First-principles data

Crystal	Space group	Method	Result
Li5PuO5	No. 12	DFT (r2SCAN)	energy separation to the next valence band of the same spin 0.08 eV
KNaCrO4	No. 156	r2SCAN shifted to the HSE06 gap	static index of refraction (electronic only) 1.85; ion-clamped dielectric constant 3.44; n(589 nm) 1.91; long-wavelength birefringence 0.041; birefringence at 589 nm 0.045; Abbe's number 19
PdPt9Cu2	No. 123	DFT (r2SCAN)	distance between the nearest platinum and copper atoms 2.72 Å; Pt–Pt nearest-neighbor distance 2.73 Å; distance between the nearest palladium and platinum atoms 2.74 Å
VMnAs	No. 129	DFT (r2SCAN)	bare intraband plasma frequency ħω_p 2.36 eV; smallest principal value of unscreened ħω_p 1.98 eV; ħω of the lowest plasmon 20.13 eV; solar energy absorption of an opaque layer 47 %; T_vis of a 10 nm film 27 %; spectral width of the indefinite-permittivity range 0.00 eV
TiPtGa2	No. 63	DFT (r2SCAN)	μ_0M 0.090 T; DOS spin polarization at E_F 38 %
Zr2Ni2AlSb	No. 122	DFT (r2SCAN)	ΔH_f -0.77 eV atom⁻¹
Cs2RbMn2Cl7	No. 139	r2SCAN+U+rVV10	5p-projected electron count per Cs site in the occupied bands 6.0; occupied Cs 5p band centre relative to the VBM -6.53 eV; 4p-projected electron count per Rb site in the occupied bands 6.0; occupied Rb 4p band centre relative to the VBM -8.94 eV; 3d-projected electron count per Mn site in the occupied bands 5.2; occupied Mn 3d band centre relative to the VBM -2.49 eV
tetragonal YbC2	-	DFT (r2SCAN)	μ_0M 0.068 T; DOS spin polarization at E_F -88 %
HfMnZn4	No. 216	DFT (r2SCAN)	interband part of Im ε(ω) at a photon energy of 0.5 eV 99; interband part of Im ε(ω) at a photon energy of 0.75 eV 77; interband part of Im ε(ω) at a photon energy of 1 eV 50; interband part of Im ε(ω) at a photon energy of 1.25 eV 33; interband part of Im ε(ω) at a photon energy of 1.5 eV 28; interband part of Im ε(ω) at a photon energy of 2 eV 19
Ba8Ni6N7	No. 15	DFT (r2SCAN)	Bader partial charge averaged over Ba sites 1.28 e; Bader partial charge averaged over Ni sites 0.05 e; Bader partial charge averaged over N sites -1.51 e
Ni5AlSe8	No. 216	DFT (r2SCAN)	net spin moment 0.21 μB/atom
TaNb4Si3	No. 140	DFT (r2SCAN)	plasma frequency 2.76 eV; RMS Fermi velocity 3.24 ×10⁵ m/s; figure of merit ρ_0λ 23.1 ×10⁻¹⁶ Ω m²; lowest Drude plasma frequency 2.59 eV; maximum plasma frequency 2.84 eV; ρλ along the most favorable axis 20.9 ×10⁻¹⁶ Ω m²
C9H10O2	No. 4	hybrid DFT (HSE06)	computed band-gap energy 5.09 eV
PtAu2F8	No. 2	r2SCAN+rVV10	ratio of bulk modulus to shear modulus 2.35; longitudinal acoustic velocity 2.96 km s⁻¹; transverse elastic wave velocity v_t 1.54 km s⁻¹; average sound velocity 1.73 km s⁻¹; Debye temperature 214 K; lower limit of lattice thermal conductivity 0.59 W/(m·K)
ErAl3	No. 166	DFT (r2SCAN)	mean Bader atomic volume of erbium 16.4 Å3; mean Bader atomic volume of aluminum 19.5 Å3
Ag(C2H6N2S)(CN)	No. 2	r2SCAN+rVV10	electric field gradient (EFG) V_zz at silver nuclei -16.8 ×10²¹ V/m²; EFG asymmetry (Ag) 0.40; electric field gradient (EFG) V_zz at sulfur nuclei 21.0 ×10²¹ V/m²; EFG asymmetry (S) 0.29; magnitude of C_Q(S) 35.2 MHz; max. NQR freq. (S) 17.8 MHz
C24H12Cl4FeO10S8	No. 12	r2SCAN+rVV10	magnetic moment on the iron atom 3.81 Bohr magnetons
AgIr2O6	No. 162	DFT (r2SCAN)	d ln M/d ln V 0.22; bulk modulus B 77.8 GPa
Sr8IrAg2	No. 12	r2SCAN+rVV10	atomic volume 43.3 Å3/atom
YSc4Mg	No. 123	DFT (r2SCAN)	atomic volume 25.9 Å3/atom
CsCuPuSe3	Cmcm	r2SCAN+rVV10	ΔH_f -1.38 eV atom⁻¹
Ca3Pd2Zn2As4	No. 164	DFT (r2SCAN)	spectral width of the indefinite-permittivity range 0.41 eV; interband ε_2 averaged over 800–2500 nm 5.9
Cs2KInI4	P2/m	r2SCAN+rVV10	ΔH_f -1.41 eV atom⁻¹
Ra3Fe2O8	R-3m	r2SCAN+U	electron effective mass m_n* (density of states) 6.2 m_e; effective density of states in the conduction band at room temperature 3.9e+20 cm⁻³; splitting between the lowest CB and the next like-spin CB 0.30 eV; effective mass of holes 1.7 m_e; density of states effective mass of holes 3.4 m_e; hole effective density of states (Nv) at room temperature 1.5e+20 cm⁻³